Simulation summary

P42/nmc tetragonal Hf0.5Zr0.5O2, Ba on 3.12% of cation sites, compensating O vacancies on 1.56% of O sites, on a (001) polar-phase template at +3% epitaxial strain, in its own energetically favored orientation, one Zr16Hf15BaO63 quasirandom configuration; r2SCAN+rVV10 (remark: the tetragonal cell is distorted, and is tetragonal only on average); mean interatomic distance from Ba to its bonded neighbors: 2.643 angstrom
rock-salt SrO supercell with 8 of its 16 Sr atoms replaced by Ba, SG P1, 1 SQS cell, unstressed; r2SCAN+rVV10 (remark: not checked against measurements); ⟨Ba–X⟩ bond length: 2.709 angstrom; d_min of Ba bonds: 2.647 angstrom; ECN of Ba: 5.9; Δr_max(Ba) from the ideal site: 0.06 angstrom; ⟨Sr–X⟩ bond length: 2.624 angstrom; d_min of Sr bonds: 2.569 angstrom